DFT results

Task: estimate the r2SCAN result for LaBiIn2O6 (Pmn21).
Answer: volume 13.9 Å³/atom

Task: estimate the PBEsol result for MgLi2SiS4 (I-42m).
Answer: volume 19.7 Å³/atom

Task: estimate the rev-vdW-DF2 result for ZrSOI2 (P-1).
Answer: volume 28.0 Å³/atom

Task: estimate the PBEsol result for BaSr2Zn4 (Immm).
Answer: volume 28.6 Å³/atom

Q: What does PBEsol give for Zr3TaSi4C8 (P1)?
A: The volume is 12.4 Å³/atom.

Task: estimate the PBEsol result for IrNi6Ag5 (Immm).
Answer: volume 13.3 Å³/atom

Q: What does rVV10 give for ZrTi2Sn2Se10 (C2/m)?
A: The volume is 25.3 Å³/atom.

Q: What does rVV10 give for W4ReS9Te (Cm)?
A: The volume is 19.5 Å³/atom.

Q: What does EAM (force field) give for WCo2Pt (I-4m2)?
A: The volume is 13.4 Å³/atom.

Task: estimate the PET-OMat-S (machine-learned potential) result for La2PdPtGe2N2 (P-4m2).
Answer: volume 17.8 Å³/atom

Q: What does PBEsol give for tin ditelluride (P-3m1)?
A: The volume is 30.1 Å³/atom.

Task: estimate the HSE06 result for LiBi3O4At2 (Amm2).
Answer: volume 21.8 Å³/atom